First-principles data

Ga2(SeO4)3 (space group R-3, No. 148) by a calculation of effective masses (r²SCAN on HSE06's structure, without spin-orbit coupling) => energy of the lowest opposite-spin conduction state above the conduction band minimum 0.00 eV, CB to CB+1 separation ΔE at the CBM k-point 1.97 eV, minimum VB1–VB2 splitting over states near the VBM 0.00 eV, minimum eigenvalue of the hole effective-mass tensor 8.29 mₑ, effective hole mass m_h* along the direction of largest mass 17.02 mₑ, energy separation between the VBM and the opposite-spin valence band edge 0.00 eV
LiGaO2 (space group Pmc21) by a calculation of effective masses (r²SCAN on HSE06's structure, without spin-orbit coupling) => energy of the lowest opposite-spin conduction state above the conduction band minimum 0.00 eV, CB to CB+1 separation ΔE at the CBM k-point 3.14 eV, minimum VB1–VB2 splitting over states near the VBM 0.02 eV, minimum eigenvalue of the hole effective-mass tensor 1.33 mₑ, effective hole mass m_h* along the direction of largest mass 8.56 mₑ, energy separation between the VBM and the opposite-spin valence band edge 0.00 eV
wurtz-stannite Li2CdGeO4 by a calculation of effective masses (r²SCAN on HSE06's structure, without spin-orbit coupling) => energy of the lowest opposite-spin conduction state above the conduction band minimum 0.00 eV, CB to CB+1 separation ΔE at the CBM k-point 2.82 eV, minimum VB1–VB2 splitting over states near the VBM 0.00 eV, minimum eigenvalue of the hole effective-mass tensor 1.20 mₑ, effective hole mass m_h* along the direction of largest mass 15.72 mₑ, energy separation between the VBM and the opposite-spin valence band edge 0.00 eV
Zr3SnO8 (space group Pmmm) by a calculation of effective masses (r²SCAN on HSE06's structure, without spin-orbit coupling) => energy of the lowest opposite-spin conduction state above the conduction band minimum 0.00 eV, CB to CB+1 separation ΔE at the CBM k-point 1.15 eV, minimum VB1–VB2 splitting over states near the VBM 0.51 eV, minimum eigenvalue of the hole effective-mass tensor 1.78 mₑ, effective hole mass m_h* along the direction of largest mass 2.05 mₑ, energy separation between the VBM and the opposite-spin valence band edge 0.00 eV